DFT results

When Si₂GeSn (P4̄m2) ((001)-plane biaxial strain: -0.75%) is calculated with HSE06, the calculated bandgap is 0.70 eV.
We ran PBEsol on an atomically thin sheet of VSn₂S₆ (ε_biax = +1% in plane) (remark: doubtful) and found that its electronic density of states near the Fermi level (within about 0.2 eV) is 0.427 states/eV per atom, its elastic strain energy is 1.978 meV/atom and its average in-plane stress σ2D (+ tensile, − compressive) is 0.853 N/m.
When an atomically thin sheet of PbSnGeSe₄ is calculated with PBEsol, the electronic density of states near the Fermi level (within about 0.2 eV) is 0.394 states/eV per atom.
When Hf₂ZrWC₄ (C2/m) is calculated with LDA (remark: doubtful: it includes the strain energy of another functional's geometry), the enthalpy of formation is -0.74 eV/atom.